Computed values

W(110) (clean surface), C atom (in C8H10O2Ru; bonded to 3 C and Ru; one of 2 alike) of the adsorbed product of the step Ru(dmbd)(CO)3 → Ru(dmbd)(CO)2* + CO* (dmbd = 2,3-dimethylbutadiene), coverage 0.88 per nm² by r²SCAN on r²SCAN+rVV10 geometries (remark: the product may have lower forms) → net Bader charge of the carbon atom in the ground state -0.13 e
bare cubic TaN(100), distorted, C atom (in C4F2; bonded to 2 C, and to Ta of the surface) of reacted hexafluorobutadiene (split into C4F2 (on N and Ta) and 4 × F (on Ta)), coverage 0.65 per nm² by r²SCAN on r²SCAN+rVV10 geometries (remark: the thin slab distorts; the surface is metastable, as it has a lower form; other products may be lower) → net Bader charge of the carbon atom in the ground state -0.20 e, C Bader charge (core-hole state, incl. hole charge) -1.36 e, extra electrons in the adsorbate's Bader volumes with the core hole relative to the ground state (overestimate of charge transfer) 0.93
clean (10-10) surface of AlN, C atom (in CH3; bonded to 3 H, and to Al of the surface; one of 2 alike) of reacted InMe3 (split into CH3In (on N) and 2 × CH3 (on Al)), coverage 1.08 per nm² by r²SCAN on r²SCAN+rVV10 geometries (remark: other products may be lower) → net Bader charge of the carbon atom in the ground state -0.68 e, C Bader charge (core-hole state, incl. hole charge) -1.33 e, extra electrons in the adsorbate's Bader volumes with the core hole relative to the ground state (overestimate of charge transfer) 0.20, spread of the C 1s initial-state shifts across like atoms (highest minus lowest) 0.20 eV
dried amorphous SiO2, with strained, exposed Si and 1.4 free OH per nm², C atom (bonded to H and 2 N; C-N 1.33 Å) of intact adsorbed 1,2,4-triazole, coverage 0.69 per nm² by r²SCAN on r²SCAN+rVV10 geometries (remark: one small patch, and a learned potential made the glass; the surface is metastable, as it has a lower form) → net Bader charge of the carbon atom in the ground state 1.12 e
clean (110) surface of RuAl, C atom (in C10H9Ru; bonded to H and 2 C, and to 2 Ru of the surface) of reacted RuCp2 (split into C10H9Ru (on Al and Ru) and H (on Ru)), coverage 1.00 per nm² by r²SCAN on r²SCAN+rVV10 geometries (remark: other products may be lower) → net Bader charge of the carbon atom in the ground state -0.28 e, C Bader charge (core-hole state, incl. hole charge) -1.10 e, extra electrons in the adsorbate's Bader volumes with the core hole relative to the ground state (overestimate of charge transfer) 0.91
surface-hydroxylated m-HfO2(-111) (2.3 OH_t and 2.3 OH_br per nm²), C atom (in C6H6N; bonded to N and 2 C) of the adsorbed product of the step OH* + aniline → NHPh* + H2O, coverage 0.76 per nm² by r²SCAN on r²SCAN+rVV10 geometries (remark: the product may have lower forms) → net Bader charge of the carbon atom in the ground state 0.44 e, C Bader charge (core-hole state, incl. hole charge) -0.82 e, extra electrons in the adsorbate's Bader volumes with the core hole relative to the ground state (overestimate of charge transfer) 0.19
additional C atom in a-Ta2N, in one cell, at the highest saddle of the easiest endless path, with nearby atoms Ta 2.01, Ta 2.02, Ta 2.21, Ta 2.25, Ta 2.51 Å away by DFT-r2SCAN (remark: a learned potential made the glass) → Bader charge on C -1.74 e, estimated carbon partial volume v_C 9.6 Å^3, largest shift in a host atom's position (one tantalum atom) 0.42 Å
corundum (alumina), C on the O site next to C on the Al site, charge -1, atom: C with 1 C at 1.32 Å and 2 O at 1.43 to 1.46 Å, part of the defect by DFT-r2SCAN → net Bader charge on C in the ground state 0.58 e
bare Mo(110), C atom (bonded to 2 H, C and I) of intact adsorbed EtI, coverage 0.89 per nm² by r²SCAN on r²SCAN+rVV10 geometries (remark: at best metastable, as a reacted form is lower) → net Bader charge of the carbon atom in the ground state -0.20 e, C Bader charge (core-hole state, incl. hole charge) -1.11 e, extra electrons in the adsorbate's Bader volumes with the core hole relative to the ground state (overestimate of charge transfer) 0.95
bare NiSi(010), in the setting Pnma, whose b is the shortest axis, C atom (in C4F5; bonded to 2 C, and to Ni of the surface) of reacted hexafluorobutadiene (split into C4F5 (on Ni and Si) and F (on Si)), coverage 0.89 per nm² by r²SCAN on r²SCAN+rVV10 geometries (remark: the thin slab distorts; the surface is metastable, as it has a lower form; other products may be lower) → net Bader charge of the carbon atom in the ground state 0.06 e, C Bader charge (core-hole state, incl. hole charge) -1.10 e, extra electrons in the adsorbate's Bader volumes with the core hole relative to the ground state (overestimate of charge transfer) 0.72
(0001) face of ruthenium with 25% of its hcp hollows filled by oxygen in a 2×2 superstructure, C atom (bonded to 2 H and 2 C; one of 2 alike) of intact adsorbed 3-hexyne, coverage 0.99 per nm² by r²SCAN on r²SCAN+rVV10 geometries → net Bader charge of the carbon atom in the ground state 0.07 e, C Bader charge (core-hole state, incl. hole charge) -1.09 e, extra electrons in the adsorbate's Bader volumes with the core hole relative to the ground state (overestimate of charge transfer) 0.63
(0001) surface of β-Si3N4 with NH2 and NH coverages of 6.0 and 6.0 nm⁻², C atom (in C6H18HfN3; bonded to 3 H and N; one of 2 alike) of the adsorbed product of the step N-Hf(NEtMe)3* + NH3 → N-Hf(NH2)(NEtMe)2* + HNEtMe (earlier: Hf(NEtMe)4 binds at N-H and loses NEtMe as HNEtMe), coverage 0.67 per nm² by r²SCAN on r²SCAN+rVV10 geometries (remark: the product may have lower forms) → net Bader charge of the carbon atom in the ground state 0.43 e, C Bader charge (core-hole state, incl. hole charge) -0.73 e, extra electrons in the adsorbate's Bader volumes with the core hole relative to the ground state (overestimate of charge transfer) 0.14, spread of the C 1s initial-state shifts across like atoms (highest minus lowest) 0.25 eV